Simulation summary

a shorted capacitor of polar (Pca21) Hf0.5Zr0.5O2 (001) between V(111) electrodes, 8 cation planes thick, ordered alloy, bcc V strained to fit the film, abrupt single-domain model, polarization counted from cubic fluorite, at the interface that the polarization points toward; r²SCAN+rVV10 (remark: not checked against measurements; an electrode reconstructed; the film reconstructed here); areal density of Zr(film)–V(electrode) contacts 21.5 per nm²; shortest contact distance between film Zr and electrode V atoms 2.94 Å; mean separation of film Zr and electrode V atoms in contact across the interface 3.30 Å